Calculated properties

We ran r2SCAN+rVV10 on a gain peak (mostly the Si-H stretch of SiH bonded to three Si) in the infrared difference spectrum (after less before, reacting groups only, field normal to the surface, 20 cm-1 line width) of the step SiH2Cl2(g) → SiHCl2* + H* (at two bonded surface atoms (bare Si and bare Si)) on otherwise H-covered Si(110) (1.3 nm² cell) (remark: not checked against measurements; this method's intensities are noisy on Si and Ge, and weak ones by twofold or more; the product may have lower forms) and found that its ΔI_IR gained per cell (equal-height single line) is 14 km/mol.

We ran r2SCAN+rVV10 on a gain peak (mostly the twist of NH2 bonded to two Si; the higher in wavenumber of 2 such) in the infrared difference spectrum (after less before, reacting groups only, field normal to the surface, 20 cm-1 line width) of the step N-MoF5* + NH3 → N-MoF4(NH2)* + HF (earlier: MoF6 binds at N-H and loses F as HF; one surface proton had also moved) on (0001) face of beta-Si3N4 carrying 6.0 NH2 sites and 6.0 NH sites per nm² (1.5 nm² supercell) (remark: not checked against measurements; the product may have lower forms) and found that its ΔI_IR gained per cell (equal-height single line) is 41 km/mol.

When a gain peak (mostly the skeletal bend at C bonded to two C and Si) in the infrared difference spectrum (after less before, reacting groups only, field normal to the surface, 20 cm-1 line width) of the step O-H* + SiPh(OMe)3 → O-SiPh(OMe)2* + MeOH on amorphous SiO2 with 4.1 OH per nm² (1.5 nm² cell) is calculated with r2SCAN+rVV10 (remark: not checked against measurements; one small patch, and a learned potential made the glass; the product may have lower forms), the ΔI_IR gained per cell (equal-height single line) is 14 km/mol.